Calculated properties

Within DFT-PBEsol, B4 P1 Sb3 [P-43m, #215] (remark: doubtful: it includes the strain energy of another functional's geometry) is found to have an energy of mixing from BP and BSb in the F-43m structure of 86.66 meV/atom.